DFT results

Q: What does HSE06 with r²SCAN's spin-orbit shift give for a HfSeS/PtTeSe heterobilayer?
A: The computed band gap E_g of the bottom layer is 1.13 eV and the computed band gap E_g of the top layer is 1.41 eV.

Task: estimate the HSE06 with r²SCAN's spin-orbit shift result for a SnSe2/HfNBr heterobilayer.
Answer: computed band gap E_g of the bottom layer 2.97 eV and computed band gap E_g of the top layer 1.45 eV

Task: estimate the HSE06 with r²SCAN's spin-orbit shift result for a PtTeS/MoS2 heterobilayer.
Answer: computed band gap E_g of the bottom layer 2.07 eV and computed band gap E_g of the top layer 1.23 eV

Q: What does HSE06 with r²SCAN's spin-orbit shift give for a SnSe2/WSi2N4 heterobilayer (remark: unreliable, as it has next to no gap)?
A: The computed band gap E_g of the bottom layer is 2.73 eV and the computed band gap E_g of the top layer is 1.45 eV.

Q: What does HSE06 with r²SCAN's spin-orbit shift give for BiOI on MoO3 (remark: unreliable, as it has next to no gap)?
A: The computed band gap E_g of the bottom layer is 3.04 eV and the computed band gap E_g of the top layer is 2.01 eV.

Task: estimate the HSE06 with r²SCAN's spin-orbit shift result for a HfS2/MoxW1−xSe2 (x = 0.25) heterobilayer.
Answer: computed band gap E_g of the bottom layer 1.74 eV and computed band gap E_g of the top layer 2.01 eV

Q: What does HSE06 with r²SCAN's spin-orbit shift give for an In2Se3-oct/TeO2 heterobilayer?
A: The computed band gap E_g of the bottom layer is 3.67 eV and the computed band gap E_g of the top layer is 1.50 eV.

Task: estimate the HSE06 with r²SCAN's spin-orbit shift result for MoTeS on PtSSe.
Answer: computed band gap E_g of the bottom layer 2.11 eV and computed band gap E_g of the top layer 1.49 eV

Task: estimate the HSE06 with r²SCAN's spin-orbit shift result for a SnSe2/GaS heterobilayer.
Answer: computed band gap E_g of the bottom layer 3.30 eV and computed band gap E_g of the top layer 1.45 eV

Q: What does HSE06 with r²SCAN's spin-orbit shift give for a ZrNBr/phosphorene heterobilayer?
A: The computed band gap E_g of the bottom layer is 1.55 eV and the computed band gap E_g of the top layer is 2.58 eV.

Task: estimate the HSE06 with r²SCAN's spin-orbit shift result for PtSeS on PtS2.
Answer: computed band gap E_g of the bottom layer 2.62 eV and computed band gap E_g of the top layer 2.11 eV